Simulation summary

Formula; System; Functional; Remark; Average formation energy per adsorbed species at 8.6 per square nanometre, relative to O2 in the gas phase [eV]; Average formation energy per adsorbed species at 10.7 per square nanometre, relative to O2 in the gas phase [eV]
atomic O adlayer on Al-terminated Al3Ti(110); 1.4 nm² surface supercell; RPBE//rev-vdW-DF2; "not checked against measurements; the surface itself rearranges; lies above a mixture of thinner and denser layers in rev-vdW-DF2"; -3.73; -3.81